scheelite VEuO4 by HSE06 -> high-frequency dielectric constant ε∞ 4.50, refraction index 2.12, optical anisotropy Δn 0.070, reflectivity below the band gap 0.129, high-frequency polarizability α∞ 9.50 Å³ per formula unit
TiMnO3 (Cmcm) by r²SCAN+U -> cV(298 K) 0.630 kJ/(kg K)
AlFeF5 (Immm) by r²SCAN+U -> calculated E_gap 3.83 eV
Cu3AsSe2S2 (C2), electrons as charge carriers by r²SCAN with spin–orbit coupling (remark: The undoped crystal's own electrons and holes change the coefficient by 10 μV/K or more up to 10²⁰ per cm³ at 300 K, up to 10²¹ at 600 K and up to 10²¹ at 900 K, and the second set's often at heavier doping and lower temperature too. Those values, of which some even have their sign reversed, hang on the overlap, and on giving electrons and holes the same relaxation time. r2SCAN can close a real gap. HSE06 gives these bands a gap of 0.21 eV) -> Seebeck coefficient S at T = 600 K and doping concentration 1e+18 cm⁻³ 43 uV/K, Seebeck coefficient S at T = 600 K and doping concentration 1e+19 cm⁻³ 42 uV/K, Seebeck coefficient S at T = 600 K and doping concentration 1e+20 cm⁻³ 35 uV/K, Seebeck coefficient S at T = 600 K and doping concentration 1e+21 cm⁻³ -36 uV/K